Simulation summary

r²SCAN run on monoclinic YAM finished: energy of formation = -3.71 eV/atom